Calculations on Si3GeSn2 (Imm2, #44) (+2% uniaxial strain along [010]) with GFN1-xTB (tight binding) yield an average volume per atom of 26 Å³/atom.
With PBE, we obtain for Zr3CN2 (C2/m) (+3% uniaxial strain along [100], other dimensions held) a ⟨dNN⟩ of 2.316 Å, a minimum distance from C to its nearest neighbors of 2.302 Å and a longest C bond length in the first coordination shell of 2.372 Å.
With rev-vdW-DF2, we obtain for ZrSnS4 (P-3m1, #164) a ΔHf of -1.1 eV atom⁻¹.
With PBEsol, we obtain for α-NaVO2 (+3% biaxial strain in the (001) plane) (remark: not the ground state) a (001) out-of-plane strain of -2.069 %.
Calculations on NaAsF4 (R-3m) with GW (G₀W₀@PBE) yield a calculated lowest direct bandgap of 5.996 eV.
Calculations on YNbC2 (R-3m) with PBE yield a ΔHf of -0.5 eV atom⁻¹.
With PBEsol, we obtain for Mg3CTe (Pm-3m) (+2.4% biaxial strain in the (001) plane, other dimensions held) (remark: doubtful) an average high-frequency dielectric constant of 12.46.
Experiment gives unstrained TiO2 (rutile, P42/mnm) a smallest direct gap of 3.2 eV. With LDA, we obtain for rutile TiO2 (P42/mnm) (+1% biaxial strain in the (001) plane) a calculated lowest direct bandgap of 1.792 eV.
Calculations on NaTl-type LiAl with PBEsol+D3(BJ) yield a DOS near EF (about ±0.2 eV) of 0.192 states/eV per atom and an average vF of 5.272 10⁵ m/s.
Calculations on CdPtCl6 (R-3m, #166) with LDA (remark: doubtful: it includes the strain energy of another functional's geometry) yield a ΔHf of -0.8 eV atom⁻¹.
With PBEsol, we obtain for MgZnO2 (C2/c, #15) a total energy with respect to the C2/m-ordered phase of -0.053 meV per atom.
With SevenNet-0 (machine-learned potential), we obtain for Ba4TiSnO8 (C2/m, #12) an incompressibility of 94 GPa.
Calculations on ThAl4C4 (I4/m, #87) with PBEsol yield an average volume per atom of 12 Å³/atom.
Calculations on Mg2GeSiN4 (Pc) (+3.6% uniaxial strain along [100], other dimensions held) with PBEsol yield a conduction-band effective mass of 0.29 m₀.
Calculations on ZrSn2S6 (C2/m, #12) (-2.25% biaxial strain in the (001) plane) with r2SCAN+D3(BJ) yield a conduction-band effective mass of 0.70 m₀.
Calculations on CoIr2 (P-3m1, #164) (+1% biaxial strain in the (0001) plane) with r2SCAN yield a DOS near EF (about ±0.2 eV) of 0.968 states/eV per atom, an average vF of 4.777 10⁵ m/s, a spin polarisation of the electronic states near the Fermi level of -21.68 % and a largest local magnetic moment (spin contribution) of 1.835 μB.